First-principles data

When a nitrogen–silicon divacancy (v_N–v_Si) in sinoite (Si₂N₂O) (charge 0, spin 1/2, about C1 symmetry, nucleus: N with 2 Si at 1.71 to 1.72 Å, with the most spin) is calculated with HSE06, the isotropic hyperfine parameter A_iso of ¹⁴N is 24.7 MHz, the dipolar hyperfine coupling T of ¹⁴N (A∥ = A_iso + 2T) is 39.3 MHz, the quadrupolar coupling constant C_Q for nitrogen-14 is 5.43 MHz, the η is 0.39, the net spin within the atom's Voronoi cell is 0.857 electrons and the site-projected net spin of s character (PAW sphere) is 0.019 electrons.
We ran r²SCAN on HSE06 geometries on P on Si's site in beta-Si3N4 (P63/m) (charge 0, spin 1/2, about C1 symmetry, nucleus: N with 1 P at 1.67 Å and 2 Si at 1.74 to 1.76 Å, 1.67 Å from the atom with the most spin) (remark: this charge is never the stable one; in a test radical the isotropic part was over 25% off the all-electron value) and found that its isotropic hyperfine parameter A_iso of ¹⁴N is 67.8 MHz and its dipolar hyperfine coupling T of ¹⁴N (A∥ = A_iso + 2T) is 3.43 MHz.
When a N self-interstitial (Nᵢ) in GaN (charge 0, spin 1/2, about Cs symmetry, nucleus: N with 1 N at 1.34 Å and 2 Ga at 1.89 Å, part of the defect, 1.34 Å from the atom with the most spin) is calculated with DD-PBE0 on HSE06 geometries, the isotropic hyperfine parameter A_iso of ¹⁴N is 2.44 MHz, the dipolar hyperfine coupling T of ¹⁴N (A∥ = A_iso + 2T) is 12.0 MHz, the quadrupolar coupling constant C_Q for nitrogen-14 is -5.21 MHz and the net spin within the atom's Voronoi cell is 0.201 electrons.
When interstitial H next to interstitial N in wurtzite AlN (P63mc) (charge +1, spin 1/2, about C1 symmetry, nucleus: N with 1 N at 1.34 Å and 2 Al at 1.85 to 1.86 Å, part of the defect and with the most spin) is calculated with DD-PBE0 on HSE06 geometries, the isotropic hyperfine parameter A_iso of ¹⁴N is 23.0 MHz, the dipolar hyperfine coupling T of ¹⁴N (A∥ = A_iso + 2T) is 34.0 MHz, the quadrupolar coupling constant C_Q for nitrogen-14 is -4.96 MHz and the net spin within the atom's Voronoi cell is 0.636 electrons.
When C incorporated on the B sublattice (C_B) in h-BN (No. 194) (at the measured lattice, charge 0, spin 1/2, about C3v symmetry, nucleus: N with 3 B at 1.44 to 1.45 Å, 3.24 Å from the atom with the most spin) is calculated with r²SCAN on HSE06 geometries (remark: in a test radical the isotropic part was over 25% off the all-electron value), the isotropic hyperfine parameter A_iso of ¹⁴N is 0.89 MHz and the dipolar hyperfine coupling T of ¹⁴N (A∥ = A_iso + 2T) is 0.21 MHz.